Computed values

AgAlSiTe₄ (I4̄, #82); DFT (PBEsol); volume 29.5 Å³/atom
CaGa₂SiN₄ (I4̄2m, #121); r²SCAN+D3(BJ); volume 11.5 Å³/atom
strontium triarsenide (C2/m, #12); DFT (PBEsol); volume 24.9 Å³/atom
Si₂CGe (Pmm2, #25), -0.75% [010] uniaxial strain; PET-MAD-S 1.6 (machine-learned potential); volume 15.4 Å³/atom
NaLuO₂ (P6₃/mmc, #194); N12; volume 13.2 Å³/atom
Fr₄SeS₅ (Cm, #8); DFT (r2SCAN); volume 37.4 Å³/atom
Mg3NBi (Pm-3m); DFT (LDA); volume 16.4 Å³/atom
Pb₃SnO₆ (R3̄, #148), +1% [112̄0] uniaxial strain; DFT (r2SCAN); volume 14.5 Å³/atom